Computed values

r2SCAN on r2SCAN+rVV10 geometries predicts that a vacuum-separated ZrO2 (001) slab containing 6 cation planes and constructed from the non-centrosymmetric orthorhombic structure (space group Pca2_1) (clean slab at -1.5% equibiaxial strain, polar axis along [001], surfaces named for the initial (as-cut) polarization direction) (remark: not checked against measurements) has an energy of the corresponding bulk at the same strain with respect to unstrained monoclinic (P21/c) bulk of 79.1 meV per cation.
r2SCAN-D4//ωB97X-D3(BJ) gives the gas-phase dissociative ionization e⁻ + Zn(OH)(iPr-amd) → Zn(iPr-amd) + OH⁺ + 2 e⁻ (iPr-amd: N,N'-diisopropylacetamidinato) (remark: not checked against measurements) a thermochemical onset at 0 K of 17.14 eV.
transition-state theory on HSE06-D3(BJ)//r2SCAN+rVV10 gives the reaction O-H* + MoF6 → O-MoF5* + HF at a full inhibitor layer of ethanol (bound by EtOH + OH* → C2H5O* + H2O; 3.4 per nm²) on amorphous SiO2 with 4.1 OH per nm² (1.45 nm² cell, gas at 10 Pa) (remark: not checked against measurements; one patch of a glass that a learned potential made; the slab has a lower form; with estimated vibrations) a log10(net TOF / s⁻¹) at 250 °C, without competing reactions of -13.6, a log10(net TOF / s⁻¹) at 400 °C, without competing reactions of -10.6 and a log10(net TOF / s⁻¹) at 550 °C, without competing reactions of -8.7.
PBE0-D3(BJ) predicts that gaseous Ti(OMe)4(NMe3) has a magnitude of the dipole moment of 1.28 D, an orbital energy of the HOMO of -7.12 eV, a calculated ΔE_HOMO-LUMO of 6.28 eV, a zero-point vibrational correction of 761.5 kJ mol⁻¹, a standard molar entropy S°_m(298 K) of 622 J/(mol K) and an ω of the strongest IR band (harmonic) of 1147 cm⁻¹.
r2SCAN+rVV10 predicts that a surface O atom (bonded to H and 2 Al, and to Ga of the adsorbate; donating an H bond to O; 0.2 Å above the adsorbate-free surface's top heavy atom) beside the adsorbed product of the step O-H* + GaEt3 → O-GaEt2* + C2H6 on hydroxylated α-Al2O3(0001) slab carrying 15.3 bridging OH groups per square nanometer of surface (coverage = 0.73/nm2) (remark: the product may have lower forms) has an O-H bond distance of 0.97 Å, a smallest bond length d(O–Al) of 1.89 Å, a maximum O–Al bond length of 2.07 Å, an O–Ga(ads) bond length of 2.11 Å and a d(H···O) of the donated H-bond of 1.95 Å.
DFT-r2SCAN predicts that Si:Ge (Fd-3m, 3.12 at.% substitutional, N_Ge = 1.5×10²¹ cm⁻³) (neutral dopants arranged periodically, fixed undoped r2SCAN cell, without spin-orbit interaction) (remark: not checked against measurements) has a ratio of free-carrier concentration in the host bands to dopant concentration of 0.00.
harmonic transition-state theory on optB88-vdW//rev-vdW-DF2 gives the reaction CH2CCHCH* → CH2CCHC* + H* on Si-terminated PtSi(011) (axes b < a < c) (remark: the same calculation in rev-vdW-DF2 missed its lab check on barriers) a log₁₀ of the forward rate constant kf (s⁻¹) at 200 °C of -11.0, a log₁₀ of the forward rate constant kf (s⁻¹) at 300 °C of -6.8, a log₁₀ of the forward rate constant kf (s⁻¹) at 400 °C of -3.8 and a lg(k_rev/s⁻¹) at 300 °C, site-normalised, unit coverages of 2.8.
DFT-r2SCAN gives a Ga atom (bonded to 4 O; 3.77 Å from the defect) at an O vacancy (charge +2; the missing O was bonded to 1 In, 1 Ga and 2 Zn; nearest metals Ga at 2.4 Å, In at 2.5 Å, Zn at 2.5 Å, Zn at 2.8 Å and Ga at 3.2 Å) in reduced-density amorphous InGaZnO4 (ρ = 5.53 g cm⁻³) (remark: such values missed their lab check; a learned potential made the glass) a ⁷¹Ga quadrupolar coupling constant C_Q of 22.0 MHz and a quadrupolar asymmetry of 0.52.
PBE0-D3(BJ)//ωB97X-D3(BJ) predicts that the dissociative (e,2e) ionization of gas-phase SiH2(NH2)2 to NH2⁺ and neutral SiH2(NH2) (remark: not checked against measurements) has a thermochemical onset at 0 K of 15.45 eV.
PBEsol on rescaled r2SCAN geometries gives an unsupported (110) film with a thickness of 0.63 nm, made of AlRh (Pm-3m, cubic) (3 ML, T = 300 K, I ∥ [1-10]) (remark: not checked against measurements) a ballistic Landauer conductance per unit width at μ − EF = -0.2 eV of 4.63 G₀/nm, a ballistic Landauer conductance per unit width at μ − EF = -0.1 eV of 5.21 G₀/nm, a ballistic Landauer conductance per unit width at μ − EF = +0.1 eV of 6.03 G₀/nm and a ballistic Landauer conductance per unit width at μ − EF = +0.2 eV of 7.07 G₀/nm.
ωB97M-V//ωB97X-D3(BJ) gives SnClBr2⁺ → SnClBr⁺ + Br (gas phase) (remark: not checked against measurements) a reaction energy for dissociation at 0 K of 2.63 eV.
DFT-r2SCAN gives a Ge dangling bond with mixed back-bonding (two Si, one Ge) near SiO2-covered relaxed Si0.5Ge0.5(001) (at a depth of 0.5 Å in the Si0.5Ge0.5 from interface 2) (remark: one site in one model; the same calculation in HSE06 failed its lab check on Si and SiC) an effective correlation energy U_eff at charge state 0 of 0.62 eV.
r2SCAN+rVV10 gives the reaction Ca-O + H2O → Ca-OH + H-O of one molecule with one Ca-O bond in amorphous CaMgSi2O6 (at one 2.56 Å bond picked as typical, with the attacked Ca bonded to 7 O, and the leaving O to 1 Si, 1 Mg and 2 Ca at angles of 92°, 93° and 96° to the bond) (remark: this method missed its lab check on reaction energies; a learned potential made the glass; other bonds change too; the search is unsure in glasses with a metal; the molecule falls apart with no barrier) a reaction energy relative to the gas-phase molecule and the pristine glass (negative = exothermic) of 0.17 eV.
a mean-field microkinetic model on optB88-vdW//rev-vdW-DF2 (worse than guessing on published processes) predicts that thermal ALD of Mo on Mo(110) using Mo(N(CH3)2)4 and Zn(C2H5)2 (doses: 10 Pa for 2 s then 100 Pa for 10 s, with 5 s purges) (remark: this model missed its lab check; the model has no sink for the precursor's carbon, so any that stays limits growth; saturation is unsure, as dense layers rebuild the surface; no growth of Mo, with solid C favoured; that may be false, as this functional puts deposition too far uphill) has a net Mo gain per ALD cycle at a substrate temperature of 200 °C of 0.00 atoms/nm², a net Mo gain per ALD cycle at a substrate temperature of 300 °C of 0.00 atoms/nm² and a net Mo gain per ALD cycle at a substrate temperature of 400 °C of 0.00 atoms/nm².
ωB97M(2) with measured sublimation enthalpies predicts that the reaction Ru(dmbd)(CO)3(g) + 15 O3(g) → Ru(s) + 9 CO2(g) + 5 H2(g) + 15 O2(g) (dmbd: 2,3-dimethylbutadiene) (remark: the same calculation in ωB97M-V missed its lab check) has a reaction enthalpy at 298 K of -58.69 eV.
RPBE-D3//r2SCAN+rVV10 predicts that atomic F adsorbed on chlorinated rutile TiO2(110), with 2.6 terminal Cl and 2.6 bridging Cl per nm² (adsorbate loading of 0.87 per nm²) (remark: not checked against measurements; depends on the slab's thickness; a bond of the surface opens) has an adsorption energy, defined as E(adsorbate/surface) − E(surface) − E(free adsorbate) of -2.99 eV and an energy of adsorption from half an isolated F2 molecule of -2.01 eV.